Relaxed structures from a DFT study of an adlayer of atomic Rh on Rh(100)

They can include metastable forms and reference structures, such as a clean host or a free molecule. Learned potentials proposed many of the starting structures, and made any amorphous part.

A slab (Rh81), relaxed in rev-vdW-DF2 with the first 48 atoms held:
81
Lattice="10.7803 0 0 0 10.7803 0 0 0 25" pbc="T T F"
Rh 0 0 6
Rh 2.695 0 6
Rh 5.39 0 6
Rh 8.085 0 6
Rh 0 2.695 6
Rh 2.695 2.695 6
Rh 5.39 2.695 6
Rh 8.085 2.695 6
Rh 0 5.39 6
Rh 2.695 5.39 6
Rh 5.39 5.39 6
Rh 8.085 5.39 6
Rh 0 8.085 6
Rh 2.695 8.085 6
Rh 5.39 8.085 6
Rh 8.085 8.085 6
Rh 1.347 1.347 7.906
Rh 4.043 1.347 7.906
Rh 6.738 1.347 7.906
Rh 9.433 1.347 7.906
Rh 1.347 4.043 7.906
Rh 4.043 4.043 7.906
Rh 6.738 4.043 7.906
Rh 9.433 4.043 7.906
Rh 1.347 6.738 7.906
Rh 4.043 6.738 7.906
Rh 6.738 6.738 7.906
Rh 9.433 6.738 7.906
Rh 1.347 9.433 7.906
Rh 4.043 9.433 7.906
Rh 6.738 9.433 7.906
Rh 9.433 9.433 7.906
Rh 0 0 9.811
Rh 2.695 0 9.811
Rh 5.39 0 9.811
Rh 8.085 0 9.811
Rh 0 2.695 9.811
Rh 2.695 2.695 9.811
Rh 5.39 2.695 9.811
Rh 8.085 2.695 9.811
Rh 0 5.39 9.811
Rh 2.695 5.39 9.811
Rh 5.39 5.39 9.811
Rh 8.085 5.39 9.811
Rh 0 8.085 9.811
Rh 2.695 8.085 9.811
Rh 5.39 8.085 9.811
Rh 8.085 8.085 9.811
Rh 1.351 1.344 11.735
Rh 6.734 1.344 11.734
Rh 9.432 1.348 11.729
Rh 4.043 1.353 11.733
Rh 1.346 4.043 11.729
Rh 4.042 4.043 11.733
Rh 6.738 4.043 11.729
Rh 9.433 4.043 11.727
Rh 1.351 6.741 11.735
Rh 4.043 6.732 11.733
Rh 6.734 6.741 11.735
Rh 9.433 6.737 11.729
Rh 1.342 9.433 11.733
Rh 4.043 9.433 11.742
Rh 6.743 9.433 11.733
Rh 9.433 9.433 11.733
Rh 2.677 0.02 13.604
Rh 5.411 0.019 13.605
Rh 8.088 0.007 13.554
Rh 10.778 0.007 13.554
Rh 2.689 2.698 13.554
Rh 5.399 2.697 13.554
Rh 8.089 2.698 13.556
Rh 10.778 2.698 13.557
Rh 2.689 5.388 13.554
Rh 5.398 5.388 13.554
Rh 8.089 5.388 13.557
Rh 10.779 5.387 13.557
Rh 2.677 8.066 13.604
Rh 5.411 8.065 13.606
Rh 8.088 8.078 13.554
Rh 10.779 8.078 13.554
Rh 4.042 9.433 15.237

A slab (Rh84), relaxed in rev-vdW-DF2 with the first 48 atoms held:
84
Lattice="10.7803 0 0 0 10.7803 0 0 0 25" pbc="T T F"
Rh 0 0 6
Rh 2.695 0 6
Rh 5.39 0 6
Rh 8.085 0 6
Rh 0 2.695 6
Rh 2.695 2.695 6
Rh 5.39 2.695 6
Rh 8.085 2.695 6
Rh 0 5.39 6
Rh 2.695 5.39 6
Rh 5.39 5.39 6
Rh 8.085 5.39 6
Rh 0 8.085 6
Rh 2.695 8.085 6
Rh 5.39 8.085 6
Rh 8.085 8.085 6
Rh 1.347 1.347 7.906
Rh 4.043 1.347 7.906
Rh 6.738 1.347 7.906
Rh 9.433 1.347 7.906
Rh 1.347 4.043 7.906
Rh 4.043 4.043 7.906
Rh 6.738 4.043 7.906
Rh 9.433 4.043 7.906
Rh 1.347 6.738 7.906
Rh 4.043 6.738 7.906
Rh 6.738 6.738 7.906
Rh 9.433 6.738 7.906
Rh 1.347 9.433 7.906
Rh 4.043 9.433 7.906
Rh 6.738 9.433 7.906
Rh 9.433 9.433 7.906
Rh 0 0 9.811
Rh 2.695 0 9.811
Rh 5.39 0 9.811
Rh 8.085 0 9.811
Rh 0 2.695 9.811
Rh 2.695 2.695 9.811
Rh 5.39 2.695 9.811
Rh 8.085 2.695 9.811
Rh 0 5.39 9.811
Rh 2.695 5.39 9.811
Rh 5.39 5.39 9.811
Rh 8.085 5.39 9.811
Rh 0 8.085 9.811
Rh 2.695 8.085 9.811
Rh 5.39 8.085 9.811
Rh 8.085 8.085 9.811
Rh 1.342 1.347 11.73
Rh 4.042 1.347 11.714
Rh 6.742 1.348 11.729
Rh 9.432 1.348 11.737
Rh 1.342 4.042 11.73
Rh 4.042 4.042 11.714
Rh 6.742 4.043 11.729
Rh 9.432 4.043 11.737
Rh 1.342 6.737 11.729
Rh 4.042 6.737 11.714
Rh 6.742 6.738 11.729
Rh 9.432 6.738 11.737
Rh 1.342 9.432 11.73
Rh 4.042 9.433 11.714
Rh 6.742 9.433 11.729
Rh 9.432 9.432 11.737
Rh 2.71 0 13.545
Rh 5.375 0 13.544
Rh 2.71 2.695 13.545
Rh 5.375 2.695 13.545
Rh 2.71 5.39 13.545
Rh 5.375 5.39 13.544
Rh 2.71 8.085 13.545
Rh 5.375 8.085 13.545
Rh 0.072 -0.001 13.633
Rh 8.013 0 13.634
Rh 0.074 2.695 13.634
Rh 8.011 2.696 13.636
Rh 0.073 5.39 13.633
Rh 8.012 5.391 13.635
Rh 0.074 8.085 13.634
Rh 8.011 8.086 13.636
Rh 9.433 1.347 15.286
Rh 9.433 4.043 15.286
Rh 9.433 6.737 15.287
Rh 9.433 9.433 15.287

A slab (Rh84), relaxed in rev-vdW-DF2 with the first 48 atoms held:
84
Lattice="10.7803 0 0 0 10.7803 0 0 0 25" pbc="T T F"
Rh 0 0 6
Rh 2.695 0 6
Rh 5.39 0 6
Rh 8.085 0 6
Rh 0 2.695 6
Rh 2.695 2.695 6
Rh 5.39 2.695 6
Rh 8.085 2.695 6
Rh 0 5.39 6
Rh 2.695 5.39 6
Rh 5.39 5.39 6
Rh 8.085 5.39 6
Rh 0 8.085 6
Rh 2.695 8.085 6
Rh 5.39 8.085 6
Rh 8.085 8.085 6
Rh 1.347 1.347 7.906
Rh 4.043 1.347 7.906
Rh 6.738 1.347 7.906
Rh 9.433 1.347 7.906
Rh 1.347 4.043 7.906
Rh 4.043 4.043 7.906
Rh 6.738 4.043 7.906
Rh 9.433 4.043 7.906
Rh 1.347 6.738 7.906
Rh 4.043 6.738 7.906
Rh 6.738 6.738 7.906
Rh 9.433 6.738 7.906
Rh 1.347 9.433 7.906
Rh 4.043 9.433 7.906
Rh 6.738 9.433 7.906
Rh 9.433 9.433 7.906
Rh 0 0 9.811
Rh 2.695 0 9.811
Rh 5.39 0 9.811
Rh 8.085 0 9.811
Rh 0 2.695 9.811
Rh 2.695 2.695 9.811
Rh 5.39 2.695 9.811
Rh 8.085 2.695 9.811
Rh 0 5.39 9.811
Rh 2.695 5.39 9.811
Rh 5.39 5.39 9.811
Rh 8.085 5.39 9.811
Rh 0 8.085 9.811
Rh 2.695 8.085 9.811
Rh 5.39 8.085 9.811
Rh 8.085 8.085 9.811
Rh 1.348 1.35 11.733
Rh 4.042 1.35 11.733
Rh 6.73 1.355 11.728
Rh 9.44 1.355 11.728
Rh 1.347 4.042 11.729
Rh 4.043 4.042 11.729
Rh 6.735 4.043 11.733
Rh 9.435 4.043 11.733
Rh 1.347 6.739 11.729
Rh 4.043 6.739 11.729
Rh 6.735 6.737 11.733
Rh 9.435 6.737 11.733
Rh 1.349 9.43 11.733
Rh 4.042 9.43 11.733
Rh 6.73 9.425 11.727
Rh 9.441 9.425 11.728
Rh 2.695 0 13.549
Rh 8.085 0 13.528
Rh 8.085 5.39 13.549
Rh 0.068 0 13.613
Rh 5.323 0 13.613
Rh 0.018 2.713 13.613
Rh 2.695 2.712 13.56
Rh 5.372 2.713 13.613
Rh 8.085 2.763 13.613
Rh 0.017 5.39 13.56
Rh 2.695 5.39 13.559
Rh 5.373 5.39 13.56
Rh 8.085 8.018 13.613
Rh 0.018 8.067 13.613
Rh 2.695 8.068 13.56
Rh 5.372 8.067 13.613
Rh 6.763 1.322 15.31
Rh 9.407 1.322 15.31
Rh 6.763 9.458 15.311
Rh 9.407 9.459 15.31

A slab (Rh86), relaxed in rev-vdW-DF2 with the first 48 atoms held:
86
Lattice="10.7803 0 0 0 10.7803 0 0 0 25" pbc="T T F"
Rh 0 0 6
Rh 2.695 0 6
Rh 5.39 0 6
Rh 8.085 0 6
Rh 0 2.695 6
Rh 2.695 2.695 6
Rh 5.39 2.695 6
Rh 8.085 2.695 6
Rh 0 5.39 6
Rh 2.695 5.39 6
Rh 5.39 5.39 6
Rh 8.085 5.39 6
Rh 0 8.085 6
Rh 2.695 8.085 6
Rh 5.39 8.085 6
Rh 8.085 8.085 6
Rh 1.347 1.347 7.906
Rh 4.043 1.347 7.906
Rh 6.738 1.347 7.906
Rh 9.433 1.347 7.906
Rh 1.347 4.043 7.906
Rh 4.043 4.043 7.906
Rh 6.738 4.043 7.906
Rh 9.433 4.043 7.906
Rh 1.347 6.738 7.906
Rh 4.043 6.738 7.906
Rh 6.738 6.738 7.906
Rh 9.433 6.738 7.906
Rh 1.347 9.433 7.906
Rh 4.043 9.433 7.906
Rh 6.738 9.433 7.906
Rh 9.433 9.433 7.906
Rh 0 0 9.811
Rh 2.695 0 9.811
Rh 5.39 0 9.811
Rh 8.085 0 9.811
Rh 0 2.695 9.811
Rh 2.695 2.695 9.811
Rh 5.39 2.695 9.811
Rh 8.085 2.695 9.811
Rh 0 5.39 9.811
Rh 2.695 5.39 9.811
Rh 5.39 5.39 9.811
Rh 8.085 5.39 9.811
Rh 0 8.085 9.811
Rh 2.695 8.085 9.811
Rh 5.39 8.085 9.811
Rh 8.085 8.085 9.811
Rh 1.355 1.341 11.725
Rh 4.045 1.348 11.725
Rh 6.742 1.344 11.734
Rh 9.423 1.346 11.725
Rh 1.355 4.049 11.725
Rh 4.045 4.042 11.725
Rh 6.742 4.046 11.734
Rh 9.423 4.044 11.725
Rh 1.349 6.742 11.73
Rh 4.042 6.734 11.724
Rh 6.741 6.74 11.729
Rh 9.427 6.739 11.736
Rh 1.349 9.428 11.73
Rh 4.042 9.436 11.724
Rh 6.741 9.431 11.729
Rh 9.427 9.432 11.736
Rh 0.009 2.695 13.545
Rh 8.026 0.003 13.645
Rh 2.768 2.695 13.63
Rh 5.389 2.695 13.552
Rh 8.027 2.695 13.625
Rh 0.035 5.426 13.594
Rh 2.718 5.398 13.607
Rh 5.384 5.395 13.555
Rh 8.026 5.387 13.645
Rh 0.056 8.085 13.634
Rh 2.715 8.085 13.552
Rh 5.381 8.085 13.551
Rh 0.035 10.744 13.594
Rh 2.718 10.773 13.607
Rh 5.384 10.775 13.555
Rh 8.013 8.085 13.652
Rh 9.47 1.341 15.344
Rh 1.331 1.375 15.336
Rh 1.331 4.015 15.336
Rh 9.47 4.049 15.344
Rh 9.436 6.742 15.318
Rh 9.436 9.428 15.318

A slab (Rh86), relaxed in rev-vdW-DF2 with the first 48 atoms held:
86
Lattice="10.7803 0 0 0 10.7803 0 0 0 25" pbc="T T F"
Rh 0 0 6
Rh 2.695 0 6
Rh 5.39 0 6
Rh 8.085 0 6
Rh 0 2.695 6
Rh 2.695 2.695 6
Rh 5.39 2.695 6
Rh 8.085 2.695 6
Rh 0 5.39 6
Rh 2.695 5.39 6
Rh 5.39 5.39 6
Rh 8.085 5.39 6
Rh 0 8.085 6
Rh 2.695 8.085 6
Rh 5.39 8.085 6
Rh 8.085 8.085 6
Rh 1.347 1.347 7.906
Rh 4.043 1.347 7.906
Rh 6.738 1.347 7.906
Rh 9.433 1.347 7.906
Rh 1.347 4.043 7.906
Rh 4.043 4.043 7.906
Rh 6.738 4.043 7.906
Rh 9.433 4.043 7.906
Rh 1.347 6.738 7.906
Rh 4.043 6.738 7.906
Rh 6.738 6.738 7.906
Rh 9.433 6.738 7.906
Rh 1.347 9.433 7.906
Rh 4.043 9.433 7.906
Rh 6.738 9.433 7.906
Rh 9.433 9.433 7.906
Rh 0 0 9.811
Rh 2.695 0 9.811
Rh 5.39 0 9.811
Rh 8.085 0 9.811
Rh 0 2.695 9.811
Rh 2.695 2.695 9.811
Rh 5.39 2.695 9.811
Rh 8.085 2.695 9.811
Rh 0 5.39 9.811
Rh 2.695 5.39 9.811
Rh 5.39 5.39 9.811
Rh 8.085 5.39 9.811
Rh 0 8.085 9.811
Rh 2.695 8.085 9.811
Rh 5.39 8.085 9.811
Rh 8.085 8.085 9.811
Rh 1.351 1.343 11.727
Rh 4.04 1.343 11.727
Rh 6.727 1.339 11.721
Rh 9.444 1.339 11.721
Rh 1.347 4.043 11.73
Rh 4.043 4.043 11.73
Rh 6.727 4.043 11.725
Rh 9.444 4.043 11.725
Rh 1.35 6.742 11.727
Rh 4.04 6.742 11.727
Rh 6.727 6.746 11.721
Rh 9.444 6.746 11.721
Rh 1.343 9.433 11.742
Rh 4.048 9.433 11.742
Rh 6.737 9.433 11.75
Rh 9.434 9.433 11.75
Rh 8.085 2.679 13.527
Rh 8.085 5.407 13.527
Rh 0.069 2.692 13.625
Rh 2.695 2.689 13.553
Rh 5.321 2.692 13.625
Rh 0.069 5.393 13.625
Rh 2.695 5.396 13.553
Rh 5.321 5.393 13.625
Rh 0.016 8.088 13.617
Rh 2.695 8.094 13.563
Rh 5.375 8.088 13.618
Rh 8.085 8.12 13.62
Rh 8.085 10.745 13.62
Rh 0.016 10.777 13.618
Rh 2.695 10.771 13.563
Rh 5.375 10.777 13.618
Rh 6.765 1.413 15.345
Rh 9.405 1.413 15.345
Rh 6.763 4.043 15.337
Rh 9.408 4.043 15.337
Rh 6.766 6.672 15.345
Rh 9.405 6.672 15.345

A slab (Rh86), relaxed in rev-vdW-DF2 with the first 48 atoms held:
86
Lattice="10.7803 0 0 0 10.7803 0 0 0 25" pbc="T T F"
Rh 0 0 6
Rh 2.695 0 6
Rh 5.39 0 6
Rh 8.085 0 6
Rh 0 2.695 6
Rh 2.695 2.695 6
Rh 5.39 2.695 6
Rh 8.085 2.695 6
Rh 0 5.39 6
Rh 2.695 5.39 6
Rh 5.39 5.39 6
Rh 8.085 5.39 6
Rh 0 8.085 6
Rh 2.695 8.085 6
Rh 5.39 8.085 6
Rh 8.085 8.085 6
Rh 1.347 1.347 7.906
Rh 4.043 1.347 7.906
Rh 6.738 1.347 7.906
Rh 9.433 1.347 7.906
Rh 1.347 4.043 7.906
Rh 4.043 4.043 7.906
Rh 6.738 4.043 7.906
Rh 9.433 4.043 7.906
Rh 1.347 6.738 7.906
Rh 4.043 6.738 7.906
Rh 6.738 6.738 7.906
Rh 9.433 6.738 7.906
Rh 1.347 9.433 7.906
Rh 4.043 9.433 7.906
Rh 6.738 9.433 7.906
Rh 9.433 9.433 7.906
Rh 0 0 9.811
Rh 2.695 0 9.811
Rh 5.39 0 9.811
Rh 8.085 0 9.811
Rh 0 2.695 9.811
Rh 2.695 2.695 9.811
Rh 5.39 2.695 9.811
Rh 8.085 2.695 9.811
Rh 0 5.39 9.811
Rh 2.695 5.39 9.811
Rh 5.39 5.39 9.811
Rh 8.085 5.39 9.811
Rh 0 8.085 9.811
Rh 2.695 8.085 9.811
Rh 5.39 8.085 9.811
Rh 8.085 8.085 9.811
Rh 4.041 1.348 11.717
Rh 6.735 1.346 11.73
Rh 9.433 1.346 11.732
Rh 1.344 1.353 11.74
Rh 1.339 4.043 11.741
Rh 4.039 4.043 11.726
Rh 6.737 4.043 11.729
Rh 9.441 4.043 11.713
Rh 1.344 6.732 11.74
Rh 4.041 6.737 11.717
Rh 6.735 6.739 11.73
Rh 9.433 6.739 11.732
Rh 1.343 9.433 11.725
Rh 4.041 9.433 11.71
Rh 6.746 9.433 11.725
Rh 9.438 9.433 11.731
Rh 2.7 8.09 13.547
Rh 5.377 8.093 13.539
Rh 2.7 10.775 13.547
Rh 5.377 10.772 13.539
Rh 0.068 0.001 13.647
Rh 5.371 2.624 13.634
Rh 0.041 2.696 13.628
Rh 2.692 2.679 13.596
Rh 8.061 2.668 13.584
Rh 0.041 5.389 13.628
Rh 2.692 5.406 13.596
Rh 8.061 5.418 13.584
Rh 5.371 5.461 13.634
Rh 0.068 8.085 13.647
Rh 8.024 8.093 13.633
Rh 8.024 10.772 13.633
Rh 9.421 1.339 15.316
Rh 4.094 4.043 15.288
Rh 6.726 4.043 15.313
Rh 9.421 6.746 15.316
Rh 9.437 9.433 15.299
Rh 9.361 4.043 15.356

A slab (Rh86), relaxed in rev-vdW-DF2 with the first 48 atoms held:
86
Lattice="10.7803 0 0 0 10.7803 0 0 0 25" pbc="T T F"
Rh 0 0 6
Rh 2.695 0 6
Rh 5.39 0 6
Rh 8.085 0 6
Rh 0 2.695 6
Rh 2.695 2.695 6
Rh 5.39 2.695 6
Rh 8.085 2.695 6
Rh 0 5.39 6
Rh 2.695 5.39 6
Rh 5.39 5.39 6
Rh 8.085 5.39 6
Rh 0 8.085 6
Rh 2.695 8.085 6
Rh 5.39 8.085 6
Rh 8.085 8.085 6
Rh 1.347 1.347 7.906
Rh 4.043 1.347 7.906
Rh 6.738 1.347 7.906
Rh 9.433 1.347 7.906
Rh 1.347 4.043 7.906
Rh 4.043 4.043 7.906
Rh 6.738 4.043 7.906
Rh 9.433 4.043 7.906
Rh 1.347 6.738 7.906
Rh 4.043 6.738 7.906
Rh 6.738 6.738 7.906
Rh 9.433 6.738 7.906
Rh 1.347 9.433 7.906
Rh 4.043 9.433 7.906
Rh 6.738 9.433 7.906
Rh 9.433 9.433 7.906
Rh 0 0 9.811
Rh 2.695 0 9.811
Rh 5.39 0 9.811
Rh 8.085 0 9.811
Rh 0 2.695 9.811
Rh 2.695 2.695 9.811
Rh 5.39 2.695 9.811
Rh 8.085 2.695 9.811
Rh 0 5.39 9.811
Rh 2.695 5.39 9.811
Rh 5.39 5.39 9.811
Rh 8.085 5.39 9.811
Rh 0 8.085 9.811
Rh 2.695 8.085 9.811
Rh 5.39 8.085 9.811
Rh 8.085 8.085 9.811
Rh 1.347 1.341 11.738
Rh 4.048 1.34 11.721
Rh 6.738 1.342 11.741
Rh 9.427 1.34 11.721
Rh 1.347 4.048 11.741
Rh 6.738 4.049 11.738
Rh 4.037 4.05 11.721
Rh 9.438 4.05 11.721
Rh 1.347 6.729 11.74
Rh 4.047 6.738 11.724
Rh 6.738 6.741 11.727
Rh 9.428 6.738 11.724
Rh 1.347 9.429 11.727
Rh 4.038 9.432 11.724
Rh 6.738 9.441 11.74
Rh 9.437 9.432 11.724
Rh 0.013 2.729 13.59
Rh 2.682 2.729 13.59
Rh 5.404 2.661 13.59
Rh 8.072 2.661 13.59
Rh 0 5.418 13.601
Rh 2.695 5.418 13.601
Rh 5.385 5.46 13.637
Rh 8.091 5.46 13.637
Rh 0 8.08 13.555
Rh 2.695 8.08 13.555
Rh 5.39 8.09 13.555
Rh 8.085 8.09 13.555
Rh 2.701 10.71 13.637
Rh 10.775 10.71 13.637
Rh 5.39 10.752 13.601
Rh 8.085 10.752 13.601
Rh 1.347 1.352 15.317
Rh 3.975 1.38 15.347
Rh 9.501 1.38 15.347
Rh 4.111 4.011 15.347
Rh 6.738 4.038 15.317
Rh 9.365 4.011 15.347

A slab (Rh88), relaxed in rev-vdW-DF2 with the first 48 atoms held:
88
Lattice="10.7803 0 0 0 10.7803 0 0 0 25" pbc="T T F"
Rh 0 0 6
Rh 2.695 0 6
Rh 5.39 0 6
Rh 8.085 0 6
Rh 0 2.695 6
Rh 2.695 2.695 6
Rh 5.39 2.695 6
Rh 8.085 2.695 6
Rh 0 5.39 6
Rh 2.695 5.39 6
Rh 5.39 5.39 6
Rh 8.085 5.39 6
Rh 0 8.085 6
Rh 2.695 8.085 6
Rh 5.39 8.085 6
Rh 8.085 8.085 6
Rh 1.347 1.347 7.906
Rh 4.043 1.347 7.906
Rh 6.738 1.347 7.906
Rh 9.433 1.347 7.906
Rh 1.347 4.043 7.906
Rh 4.043 4.043 7.906
Rh 6.738 4.043 7.906
Rh 9.433 4.043 7.906
Rh 1.347 6.738 7.906
Rh 4.043 6.738 7.906
Rh 6.738 6.738 7.906
Rh 9.433 6.738 7.906
Rh 1.347 9.433 7.906
Rh 4.043 9.433 7.906
Rh 6.738 9.433 7.906
Rh 9.433 9.433 7.906
Rh 0 0 9.811
Rh 2.695 0 9.811
Rh 5.39 0 9.811
Rh 8.085 0 9.811
Rh 0 2.695 9.811
Rh 2.695 2.695 9.811
Rh 5.39 2.695 9.811
Rh 8.085 2.695 9.811
Rh 0 5.39 9.811
Rh 2.695 5.39 9.811
Rh 5.39 5.39 9.811
Rh 8.085 5.39 9.811
Rh 0 8.085 9.811
Rh 2.695 8.085 9.811
Rh 5.39 8.085 9.811
Rh 8.085 8.085 9.811
Rh 1.348 1.334 11.725
Rh 4.043 1.334 11.725
Rh 6.738 1.334 11.725
Rh 9.433 1.334 11.725
Rh 1.348 4.056 11.725
Rh 4.043 4.056 11.725
Rh 6.738 4.056 11.725
Rh 9.433 4.056 11.725
Rh 1.348 6.736 11.732
Rh 4.043 6.736 11.731
Rh 6.738 6.736 11.731
Rh 9.433 6.736 11.732
Rh 1.348 9.434 11.732
Rh 4.043 9.434 11.731
Rh 6.738 9.434 11.731
Rh 9.433 9.434 11.732
Rh 0 2.695 13.558
Rh 2.695 2.695 13.559
Rh 5.39 2.695 13.558
Rh 8.085 2.695 13.558
Rh 0 5.45 13.649
Rh 2.695 5.449 13.649
Rh 8.085 5.449 13.648
Rh 5.39 5.451 13.648
Rh 0 8.085 13.557
Rh 2.695 8.085 13.557
Rh 5.39 8.085 13.557
Rh 8.085 8.085 13.557
Rh 0 10.721 13.648
Rh 2.695 10.721 13.648
Rh 5.39 10.72 13.648
Rh 8.085 10.721 13.648
Rh 1.347 1.377 15.372
Rh 4.044 1.377 15.372
Rh 6.737 1.379 15.372
Rh 9.433 1.378 15.372
Rh 1.347 4.012 15.373
Rh 4.044 4.013 15.371
Rh 6.737 4.013 15.372
Rh 9.433 4.013 15.372

A slab (Rh88), relaxed in rev-vdW-DF2 with the first 48 atoms held:
88
Lattice="10.7803 0 0 0 10.7803 0 0 0 25" pbc="T T F"
Rh 0 0 6
Rh 2.695 0 6
Rh 5.39 0 6
Rh 8.085 0 6
Rh 0 2.695 6
Rh 2.695 2.695 6
Rh 5.39 2.695 6
Rh 8.085 2.695 6
Rh 0 5.39 6
Rh 2.695 5.39 6
Rh 5.39 5.39 6
Rh 8.085 5.39 6
Rh 0 8.085 6
Rh 2.695 8.085 6
Rh 5.39 8.085 6
Rh 8.085 8.085 6
Rh 1.347 1.347 7.906
Rh 4.043 1.347 7.906
Rh 6.738 1.347 7.906
Rh 9.433 1.347 7.906
Rh 1.347 4.043 7.906
Rh 4.043 4.043 7.906
Rh 6.738 4.043 7.906
Rh 9.433 4.043 7.906
Rh 1.347 6.738 7.906
Rh 4.043 6.738 7.906
Rh 6.738 6.738 7.906
Rh 9.433 6.738 7.906
Rh 1.347 9.433 7.906
Rh 4.043 9.433 7.906
Rh 6.738 9.433 7.906
Rh 9.433 9.433 7.906
Rh 0 0 9.811
Rh 2.695 0 9.811
Rh 5.39 0 9.811
Rh 8.085 0 9.811
Rh 0 2.695 9.811
Rh 2.695 2.695 9.811
Rh 5.39 2.695 9.811
Rh 8.085 2.695 9.811
Rh 0 5.39 9.811
Rh 2.695 5.39 9.811
Rh 5.39 5.39 9.811
Rh 8.085 5.39 9.811
Rh 0 8.085 9.811
Rh 2.695 8.085 9.811
Rh 5.39 8.085 9.811
Rh 8.085 8.085 9.811
Rh 1.348 1.334 11.72
Rh 4.053 1.347 11.715
Rh 6.737 1.336 11.736
Rh 9.426 1.345 11.718
Rh 6.739 4.046 11.734
Rh 1.344 4.051 11.723
Rh 4.044 4.057 11.717
Rh 9.429 4.058 11.718
Rh 1.355 6.734 11.739
Rh 4.048 6.734 11.736
Rh 6.73 6.736 11.741
Rh 9.428 6.735 11.729
Rh 1.341 9.427 11.719
Rh 4.043 9.427 11.724
Rh 6.74 9.433 11.733
Rh 9.432 9.43 11.722
Rh 2.701 2.701 13.54
Rh 10.772 2.692 13.548
Rh 5.413 2.669 13.599
Rh 8.063 2.663 13.607
Rh 0.003 5.447 13.639
Rh 2.694 5.436 13.639
Rh 5.383 5.429 13.649
Rh 2.687 8.074 13.603
Rh 5.4 8.084 13.609
Rh 8.084 8.085 13.557
Rh 10.778 8.079 13.552
Rh 2.659 10.737 13.595
Rh 10.772 10.713 13.628
Rh 5.433 10.768 13.636
Rh 8.092 10.763 13.603
Rh 8.087 5.444 13.652
Rh 6.741 4.026 15.342
Rh 4.028 9.477 15.317
Rh 3.985 1.341 15.366
Rh 1.347 1.365 15.363
Rh 9.495 1.376 15.36
Rh 1.346 4.009 15.362
Rh 4.042 3.979 15.378
Rh 9.43 4.012 15.356

A slab (Rh90), relaxed in rev-vdW-DF2 with the first 48 atoms held:
90
Lattice="10.7803 0 0 0 10.7803 0 0 0 25" pbc="T T F"
Rh 0 0 6
Rh 2.695 0 6
Rh 5.39 0 6
Rh 8.085 0 6
Rh 0 2.695 6
Rh 2.695 2.695 6
Rh 5.39 2.695 6
Rh 8.085 2.695 6
Rh 0 5.39 6
Rh 2.695 5.39 6
Rh 5.39 5.39 6
Rh 8.085 5.39 6
Rh 0 8.085 6
Rh 2.695 8.085 6
Rh 5.39 8.085 6
Rh 8.085 8.085 6
Rh 1.347 1.347 7.906
Rh 4.043 1.347 7.906
Rh 6.738 1.347 7.906
Rh 9.433 1.347 7.906
Rh 1.347 4.043 7.906
Rh 4.043 4.043 7.906
Rh 6.738 4.043 7.906
Rh 9.433 4.043 7.906
Rh 1.347 6.738 7.906
Rh 4.043 6.738 7.906
Rh 6.738 6.738 7.906
Rh 9.433 6.738 7.906
Rh 1.347 9.433 7.906
Rh 4.043 9.433 7.906
Rh 6.738 9.433 7.906
Rh 9.433 9.433 7.906
Rh 0 0 9.811
Rh 2.695 0 9.811
Rh 5.39 0 9.811
Rh 8.085 0 9.811
Rh 0 2.695 9.811
Rh 2.695 2.695 9.811
Rh 5.39 2.695 9.811
Rh 8.085 2.695 9.811
Rh 0 5.39 9.811
Rh 2.695 5.39 9.811
Rh 5.39 5.39 9.811
Rh 8.085 5.39 9.811
Rh 0 8.085 9.811
Rh 2.695 8.085 9.811
Rh 5.39 8.085 9.811
Rh 8.085 8.085 9.811
Rh 1.345 1.349 11.73
Rh 4.043 1.344 11.727
Rh 6.74 1.349 11.73
Rh 9.433 1.35 11.73
Rh 1.345 4.041 11.73
Rh 4.043 4.046 11.727
Rh 6.74 4.041 11.73
Rh 9.433 4.04 11.73
Rh 1.347 6.726 11.724
Rh 4.043 6.729 11.718
Rh 6.738 6.726 11.724
Rh 9.433 6.732 11.717
Rh 1.347 9.445 11.724
Rh 4.043 9.441 11.718
Rh 6.738 9.444 11.724
Rh 9.433 9.438 11.717
Rh 0.029 0.027 13.63
Rh 8.056 0.027 13.63
Rh 2.701 0.051 13.645
Rh 5.384 0.051 13.645
Rh 2.699 2.695 13.552
Rh 5.386 2.695 13.552
Rh 2.701 5.34 13.645
Rh 5.384 5.34 13.645
Rh 0.029 5.363 13.63
Rh 8.056 5.363 13.63
Rh 2.693 8.085 13.57
Rh 5.392 8.085 13.57
Rh 8.088 8.085 13.577
Rh 10.778 8.085 13.577
Rh 0.05 2.695 13.652
Rh 8.035 2.695 13.652
Rh 9.433 1.36 15.351
Rh 9.433 4.03 15.351
Rh 9.433 6.73 15.401
Rh 1.356 6.763 15.391
Rh 4.043 6.77 15.382
Rh 6.729 6.763 15.391
Rh 1.356 9.407 15.391
Rh 4.043 9.4 15.382
Rh 6.729 9.407 15.391
Rh 9.433 9.44 15.401
